Computed values

* hashemite (BaCrO4): PBEsol, harmonic minimum PBEsol ω_opt at Γ (< 0 if imaginary) -50 1/cm, highest Γ-point phonon frequency without LO-TO splitting (PBEsol) 990 1/cm, lowest phonon frequency at cell-doubling q-points (PBEsol, negative if imaginary) -40 1/cm, PBEsol frequency of the most unstable phonon mode (negative, or 0 if no mode is unstable) -50 1/cm